Calculated properties

tetragonal LiAlH4 [I41/a, tetragonal], Al_Li⁰ defect, 60-atom cell, from the pure elements by DFT (PBEsol) → defect formation enthalpy ΔHf 3.0 eV
trigonal ordered AlSe0.75S0.25 [P3m1, trigonal], Cd_Al defect (site 3 of 4), 1 in 16 by r2SCAN+D3(BJ) (remark: doubtful) → net spin magnetic moment per cell 1 Bohr magnetons
monoclinic LaYC2I2 [Cm, monoclinic] by PBE+D3(BJ) → unit cell dimension a 7.388 angstrom, b-axis length 3.969 angstrom, unit-cell edge length c 10.55 angstrom, density 5.441 g/cc, average distance from each atom to its closest neighbor 2.301 angstrom, lattice parameter β (conventional cell) 93.52 degrees
3R-WS2 [R3m, rhombohedral], 2D sheet, 3 layers by rev-vdW-DF2 (remark: doubtful) → electron affinity 4.0 eV
hexagonal SrHfSi3O9 [P-6c2, hexagonal] by DFT-LDA → conduction-band effective mass 0.51 mₑ
Na2In3Sn3 [Pmmm] by DFT (PBE) → cell volume per atom 27 A^3/atom
cubic CdO [F-43m, cubic], (110)-oriented surface, 9.1 Å film by RPBE+D3 (remark: doubtful: it includes the strain energy of another functional's geometry) → surface energy γ 0.9 J/m²; vs observed: CdO (Fm-3m): mean surface energy = 0.5 J/m² (rough surface enthalpy from heat of dissolution of powder, heat of solution calorimetry)
rhombohedral GaAlO3 [R-3, rhombohedral], Hg_Ga defect, 1 in 8 by DFT (PBEsol) → unit cell dimension a 4.930 angstrom, unit-cell edge length c 13.36 angstrom, avg. dopant–NN distance (6 neighbors) 2.226 angstrom, ΔV/V (per-atom volumes) 2.761 %
trigonal ordered Ga0.5In0.5As0.5Sb0.5 [P3m1, trigonal], (11-20)-oriented surface, 8.7 Å film by DFT (PBEsol) → electron affinity 3.9 eV
NiFe, (101)-oriented slab, about 10 Å thick ({111} on the underlying cubic axes), with Ru for the outermost Fe by DFT (PBE) → magnetization M 1.2 Bohr magnetons per atom
B20 MnSi [P213], (001) surface, 8.9 Å film by PET-OMat-S (machine-learned potential) → surface energy γ 2.1 J/m²
TiH2, (111)-oriented slab, about 10 Å thick by DFT (PBE) → DOS within ~0.2 eV of EF 0.745 states/eV per atom